[r2SCAN molecular dynamics] Si(100)-(2×1), with one OH and one H on each dimer, and every OH on the same side of the row, after 3.4 exchanges per nm² of OH for Cl, one impact of a neutral 25 eV Ar atom, 0° incidence, line of flight 1.39 Å from Cl located 1.9 Å above the top and 1.74 Å from Si located 0.1 Å under the top, surface temperature 0 K (remark: one trajectory, not a mean): kinetic energy of the atoms that stay (at the run's end, after 533 fs) = 5.83 eV, gain in potential energy (at the run's end, after 533 fs) = 7.01 eV, energy carried off by the damping that stands for the surrounding solid (at the run's end, after 533 fs) = 10.42 eV
[binary-encounter-Bethe (BEB) theory on G0W0 levels//ωB97X-D3(BJ)] gaseous HfH3(SH), name: trihydrido(sulfanyl)hafnium (remark: not checked against measurements): total electron-impact ionization cross section at 12 eV = 0.561 Å², total electron-impact ionization cross section at 15 eV = 2.48 Å², total electron-impact ionization cross section at 20 eV = 5.31 Å², total electron-impact ionization cross section at 30 eV = 8.48 Å², total electron-impact ionization cross section at 50 eV = 10.3 Å², total electron-impact ionization cross section at 70 eV = 10.4 Å²
[PBEsol on r2SCAN geometries] silicon carbide [P63mc], primary knock-on carbon atom, 4H polytype, PKA on one of the inequivalent sites with 4 Si nearest neighbors, 192-atom supercell at 0 K, recoil along [0.01 0.04 -0.05 1], 69° from the direction to a bonded neighbor, impact parameter 0.1 Å with the Si atom 3.1 Å ahead, single trajectory at a PKA energy of 67.5 eV (remark: not checked against measurements): potential energy over the perfect crystal's (at the trajectory's highest frame) = 47.70 eV
[r²SCAN] TiSi [Pnma], In on Si's site (remark: not checked against measurements): solution energy (against bulk In and bulk Si) = 2.28 eV
[r²SCAN] additional Br atom in a-Ti37Al27C36, in one cell, at the highest saddle of the easiest endless path, with nearby atoms Ti 2.43, Al 2.45, Al 2.52, Ti 2.77 Å away (remark: a learned potential made the glass; no mode is imaginary here, as the unstable one also moves the host): vibrational frequency of Br in the fixed host (lowest of three modes) = 122 cm⁻¹, vibrational frequency of Br in the fixed host (middle of three modes) = 143 cm⁻¹, vibrational frequency of Br in the fixed host (highest of three modes) = 231 cm⁻¹
[r2SCAN on r2SCAN+rVV10 geometries] amorphous Na2Si2O5, reaction Na-O + NH3 → Na-NH2 + H-O of one molecule with one Na-O bond, lowest found in a search over such bonds (remark: barely checked against measurements; a learned potential made the glass; probably about 0.2 eV too low, to judge by coupled cluster on molecules; the search is unsure in glasses with a metal; includes a lasting rearrangement of the glass): transition-state energy (relative to the free gas and the empty glass) = 0.57 eV
[HSE] HfO2 [Pca21], Fe on Hf's site (remark: this method missed its lab check on levels): zero phonon line (hole capture at charge -2) = 3.44 eV, relaxation energy (hole capture at charge -2) = 0.97 eV, mean phonon energy (hole capture at charge -2) = 68 meV, lower bound on the Huang Rhys factor (hole capture at charge -2) = 14.1, classical barrier to nonradiative capture (hole capture at charge -2) = 1.59 eV, emission peak if radiative (hole capture at charge -2) = 2.48 eV
[r²SCAN] SiGe (space group F-43m) doped with Mg to 1.5×10²¹ cm⁻³ (6.25% substitution of Si), ordered alloy, neutral dopants in a periodic supercell, undoped r2SCAN lattice parameters, -43m site symmetry (remark: not checked against measurements): mean nearest-neighbor distance of Mg = 2.551 Å, displacement of Mg from the lattice site = 0.00 Å, mean nearest-neighbor distance of the replaced atom in the undoped host = 2.402 Å
[HISS] O vacancy close to the Si(001)/HfO2 interface, 6.5 Å into the amorphous HfO2 from interface 1, the upper (001) face of Si against HfO2, total charge 0, reaction: the O vacancy + H2 → 2 H on its cations (remark: one path at one site in one model; the H2 is bound to the site; a doubtful saddle; no saddle lies above both ends; not checked against measurements): energy of the transition state relative to the neutral site alone and H2 in the gas = 0.77 eV
[HSE06 on r2SCAN+rVV10 geometries] layered hexagonal (held flat) GaN with Mg on 8.33% of the cation sites and Ta on 4.17% of the cation sites, stress-free, one quasi-random Ga42Mg4Ta2N48 cell (remark: not checked against measurements): energy relative to the wurtzite phase = 393.4 meV per formula unit
[r2SCAN on r2SCAN+rVV10 geometries] hydroxylated (001) surface of anatase TiO2 with 4.7 terminal OH groups per nm², C atom (bonded to 3 H and C) of intact adsorbed BuNH2, adsorbed at an areal density of 0.78/nm² (remark: the real surface's full reconstruction is left out; at best metastable, as a reacted form is lower): Bader charge of C (ground state) = 0.04 e, Bader charge of C (with the core hole, counting its charge) = -1.09 e, adsorbate's gain of Bader electrons with the core hole (which overstates the charge transfer) = 0.06
[HSE06 ΔSCF] a-HfO2 on a-InGaZn4O7, O atom (bonded to 2 Zn at 1.97 to 2.04 Å and 1 In at 2.05 Å; 2.8 Å from the defect's centre; 5.5 Å into the amorphous InGaZn4O7 from the interface) at an O vacancy (charge +2; 5.5 Å into the amorphous InGaZn4O7 from the interface) in a stack (remark: atoms' shifts narrowly missed their lab check; one small model of the interface; includes a wider rearrangement of the stack): core-level O 1s binding-energy shift (relative to the same atom without the defect) = 0.55 eV
[r²SCAN] V_Ga–H complex near the a-HfO2/a-InGaZnO4 interface, depth in a-InGaZnO4 = 1.0 Å, relative to interface 1 (remark: one site in one model; the glass itself may hold the carrier; includes a wider rearrangement of the stack; an unsure charge correction; a broken-symmetry spin state; its depth differs with its charge; the same calculation in HSE06 missed its lab check): transition level above valence band of amorphous InGaZnO4 (+4/+1) = 0.42 eV
[r²SCAN] InAlP2 [P-4m2], Mn on Al's site: unpaired electrons (charge +1) = 3, unpaired electrons (charge 0) = 4, unpaired electrons (charge -1) = 5, local moment on the Mn atom (charge +1, in its PAW sphere) = 3.56 μB, local moment on the Mn atom (charge 0, in its PAW sphere) = 3.79 μB, local moment on the Mn atom (charge -1, in its PAW sphere) = 4.20 μB
[r2SCAN+rVV10] tetragonal (P42/nmc) Hf0.5Zr0.5O2 with Sr on 6.25% of the cation sites and W on 6.25% of the cation sites, stress-free, one quasi-random Hf14Zr14Sr2W2O64 cell (remark: the tetragonal cell is distorted, and is tetragonal only on average): mean Born effective charge of Sr = 2.59 e, mean Born effective charge of Hf = 5.32 e, mean Born effective charge of Zr = 5.41 e, mean Born effective charge of W = 6.72 e, mean Born effective charge of O = -2.64 e
[optB88-vdW on rev-vdW-DF2 geometries] clean β-Mo2N-structure W2N(001), tetragonal phase, ordered monolayer of the amine C18H39N (R-NH2 → RNH2*, R = octadecyl), 3.64 molecules per square nanometre, with 2 in the computational cell (remark: not checked against measurements; the uncoated surface has a lower, rebuilt form): reaction energy per molecule (from the uncoated surface and the gas, negative if favourable) = -3.46 eV
[ωB97X-D3(BJ)] gas-phase reaction (EtCp)Rh(CO)₂ + N2H4 → Rh(NH2NH)(CO)2 + EtCpH, EtCpH: 1-ethylcyclopentadiene: Rh-C distance (reacting bond in the first reactant) = 2.22 Å, Rh-C Mayer bond order (reacting bond in the first reactant) = 1.67, Hirshfeld charge on the Rh in the first reactant = 0.21 e, H-N distance (reacting bond in the second reactant) = 1.02 Å, H-N Mayer bond order (reacting bond in the second reactant) = 0.99
[GGA-PBEsol] α-cristobalite SiO2(101) slab bearing 4.9 single silanols (≡Si-OH) per square nanometer of surface, band of the Al-O stretch of OH bonded to Al (one mode per cell) at the reacting site after the step Al-O-H* + HfCl4 → Al-O-HfCl3* + HCl (earlier: AlMe3 monomer binds at O-H and loses Me as CH4, then H2O replaces the grafted group's Me with OH, releasing CH4 (twice)), in-plane cell area of 1.6 nm² (remark: the product may have lower forms): mean length of the stretching bonds = 1.733 Å
[HSE06 on r2SCAN geometries] amorphous InGaZnO_x (In/Ga/Zn molar ratio 1/3/6), O atom (of a hydroxyl; neighbours Zn at 1.94 Å (which has 4 O), Zn at 1.99 Å (5 O), Zn at 2.07 Å (5 O); H at 0.991 Å; 0.99 Å from the defect) at interstitial H (charge +1; as a hydroxyl; nearest metals Zn at 2.3 Å, Zn at 2.4 Å, Zn at 2.5 Å, Ga at 2.8 Å and Zn at 2.8 Å) (remark: such values missed their lab check; a learned potential made the glass): quadrupole coupling C_Q of ¹⁷O = -4.67 MHz, field-gradient asymmetry η = 0.33
[HSE06 on r2SCAN+rVV10 geometries] layered hexagonal (held flat) BeO with Mg on 8.33% of the cation sites, stress-free, one quasi-random Be44Mg4O48 cell (remark: not checked against measurements): highest filled level relative to the wurtzite phase's (aligned at the anions) = 0.11 eV, lowest empty level relative to the wurtzite phase's (aligned at the anions) = -1.26 eV
[rev-vdW-DF2 on r2SCAN+rVV10 geometries] organosilicate glass (SiCOH) with CH3/Si = 1 (Si22C22O33H66 model), one NO molecule, lowest-energy interstitial site of one cell, centre 2.64 Å from the nearest pristine host atom, shortest contact with the host N···H 2.49 Å (remark: not checked against measurements; the glass is a bond-switching model; the search can miss sites where the gas takes an electron or reacts): solution energy (from the free gas, negative if bound) = -0.23 eV
[HSE06 on r2SCAN+rVV10 geometries] ZrO2:Ga (Pca2₁, 6.25% cation-site substitution, 1.56% of O sites vacant for charge balance), epitaxial constraint: polar phase (111), biaxial strain 0%, orientation of lowest energy for this phase, 1 SQS, Zr30Ga2O63 (remark: not checked against measurements): highest filled level relative to the polar Pca21 film's (aligned at the anions) = 0.00 eV, lowest empty level relative to the polar Pca21 film's (aligned at the anions) = 0.00 eV
[LAK on r2SCAN geometries] amorphous In-Ga oxide (In:Ga = 1:2), In atom (bonded to 5 O; 2.81 Å from the defect) at interstitial H (charge -1; as a hydroxyl; nearest metals Ga at 2.5 Å, Ga at 2.5 Å, Ga at 2.5 Å, Ga at 2.6 Å and In at 2.8 Å) (remark: such values missed their lab check, which had only other elements; a learned potential made the glass; metals trap two of the electrons, and in HSE06 such forms are almost never as stable as charge +1; includes a lasting rearrangement of the glass; the sign means little, as η is near 1): quadrupole coupling C_Q of ¹¹⁵In = 295 MHz
[HSE06 on r2SCAN geometries] germanium [Fd-3m], 30° Shockley partial dislocation with an Ti interstitial, Burgers vector 1/6⟨112⟩, line along ⟨110⟩, glide plane (111), core structure: glide set, with its core atoms paired along the line, one defect per 16.1 Å of line (remark: the same calculation in r2SCAN missed its lab check in Si; an electronic state is unsure): binding energy to the dislocation (positive if they attract, Fermi level at mid-gap, charge 0 at the core and +1 in the bulk) = 0.20 eV, binding energy to the dislocation (positive if they attract, charge +1) = 0.19 eV